DFT results

At the DFT (r2SCAN) level, KAgAlF6 [C2] shows a Weiss temperature of 1.5 K.

At the r²SCAN+rVV10 level, RbHgAsCl6 [P312] shows a V/N of 30.7 A^3/atom.

At the r²SCAN+rVV10 level, TlS2O6F2 [P-3, #147] shows an electron density-of-states effective mass of 14 m0, a N_c at room temperature of 1.3e+21 per cm³, an energy of the next same-spin conduction band above the lowest conduction band of 4.70 eV, a hole effective mass m_h* of 12 m0, a valence-band density-of-states effective mass of 15 m0 and an effective density of states in the valence band at room temperature of 1.5e+21 per cm³.

According to DFT (r2SCAN), Ti4Ta2NbMo2 [P-1] has a 11 component of the elastic stiffness tensor in Voigt notation of 243 GPa, a 12 component of the elastic stiffness tensor in Voigt notation of 134 GPa, a 13 component of the elastic stiffness tensor in Voigt notation of 126 GPa, a 22 component of the elastic stiffness tensor in Voigt notation of 237 GPa, a 23 component of the elastic stiffness tensor in Voigt notation of 123 GPa and a 33 component of the elastic stiffness tensor in Voigt notation of 244 GPa.

At the r²SCAN+rVV10 level, Ba2YInSe5 [Cmc2_1, #36] shows a Pugh ratio (K/G) of 1.75, a longitudinal elastic wave velocity (v_l) of 3.62 km/s, a shear sound velocity of 2.06 km/s, a Debye sound velocity v_D of 2.29 km/s, a T_D of 220 K and a glass limit of κ_lat of 0.45 W/(m K).

According to r²SCAN+rVV10, Cs2KHgCl5 [Cmc21] has a computed SOC-corrected minimum direct gap of 2.65 eV.

According to DFT (r2SCAN), V2O5 [C2/m] has a 11 component of the elastic stiffness tensor in Voigt notation of 201 GPa, a 12 component of the elastic stiffness tensor in Voigt notation of 116 GPa, a 13 component of the elastic stiffness tensor in Voigt notation of 43.2 GPa, a 22 component of the elastic stiffness tensor in Voigt notation of 246 GPa, a 23 component of the elastic stiffness tensor in Voigt notation of 28.9 GPa and a 33 component of the elastic stiffness tensor in Voigt notation of 34.1 GPa.

At the r²SCAN+rVV10 shifted to the HSE06 gap level, Fr2RbSbBr6 [Fm-3m, #225] shows a photon energy at which the direct absorption coefficient reaches 10 μm⁻¹ of 3.77 eV, an absorption coefficient at 589 nm from direct transitions of 0.00 per μm and an ideal solar cell efficiency η (thickness L = 0.5 μm, direct absorption) of 1.0 %.

At the DFT (r2SCAN) level, SrCa2AlO [P4/mmm, #123] shows a computed bandgap of 0.00 eV.

At the r²SCAN+rVV10 level, La2ScSb3 [C2/m, #12] shows a V/N of 31.5 A^3/atom.

According to DFT (r2SCAN), Sc12Co5Sb [Immm, #71] has a formation energy per atom of -0.32 eV atom⁻¹.

According to DFT (r2SCAN), Hf2IrSi2 [Immm, #71] has an unscreened Drude plasma energy of 3.90 eV, a lowest principal unscreened plasma frequency of 3.01 eV, an energy of the lowest plasmon mode of 20.54 eV, a solar absorptance of an opaque sample of 46 %, a fraction of daylight transmitted by a 10-nm-thick film of 29 % and a bandwidth of hyperbolic dispersion of 0.00 eV.

At the r²SCAN+rVV10 level, Ba2Ag4Bi3Sb [P-4m2, #115] shows a reflectivity for light of wavelength 450 nm of 48 %, a reflectivity for light of wavelength 550 nm of 44 %, a reflectivity for light of wavelength 633 nm of 41 % and a reflectivity for light of wavelength 650 nm of 41 %.

At the hybrid DFT (HSE06) level, Mg5Sb4 [Cmce] shows a computed bandgap of 0.00 eV.

According to DFT (r2SCAN), Dy4B4O11F2 [C2/c, #15] has a B–O nearest-neighbor distance of 1.36 Å, a Dy–O nearest-neighbor distance of 2.25 Å and a Dy–F nearest-neighbor distance of 2.38 Å.

According to DFT (r2SCAN), RhPdAl2 [P4/mmm, #123] has a Rh–Al nearest-neighbor distance of 2.58 Å and a Pd–Al nearest-neighbor distance of 2.65 Å.

At the DFT (r2SCAN) level, Dy3Ni6Si2 [Im-3m, #229] shows an electron occupation of the 5d subshell per dysprosium atom of 2.3, a centroid of the occupied Dy 5d PDOS (E_F = 0) of -2.62 eV, an electron occupation of the 3d subshell per nickel atom of 8.9, a centroid of the occupied Ni 3d PDOS (E_F = 0) of -2.18 eV, an electron occupation of the 3p subshell per silicon atom of 3.1 and a centroid of the occupied Si 3p PDOS (E_F = 0) of -3.81 eV.

According to r²SCAN+rVV10, LuOCl [R-3m, #166] has an energy above the hull (EAH) of 0.0 meV atom⁻¹, an E_coh of 6.37 eV atom⁻¹ and a D_calc of 6.92 g/cm³.

According to hybrid DFT (HSE06), Ba2ZnAs2 [Cmc21] has a computed bandgap of 0.70 eV.

At the DFT (r2SCAN) level, Au2InSb [P-6m2, #187] shows a reflectivity for light of wavelength 450 nm of 68 %, a reflectivity for light of wavelength 550 nm of 75 %, a reflectivity for light of wavelength 633 nm of 72 % and a reflectivity for light of wavelength 650 nm of 70 %.

At the hybrid DFT (HSE06) level, CsK2PuCl6 [R3] shows a computed bandgap of 3.77 eV.

At the DFT (r2SCAN) level, YNiAl2 [Cmmm, #65] shows a ρ × λ (worst axis) of 33.1 ×10⁻¹⁶ Ω m².

At the r²SCAN+rVV10 level, FrBaNbS4 [P2_1/m, #11] shows a V/N of 32.2 A^3/atom.

At the DFT (r2SCAN) level, V4CrFe [P4/mmm, #123] shows an unscreened plasma frequency of 5.12 eV, an rms electron group velocity at E_F of 4.34 ×10⁵ m/s, a product of electrical resistivity ρ and carrier mean free path λ of 8.69 ×10⁻¹⁶ Ω m², a smallest principal plasma frequency of 3.86 eV, a largest principal plasma frequency of 5.64 eV and a ρλ product along the best axis of 7.01 ×10⁻¹⁶ Ω m².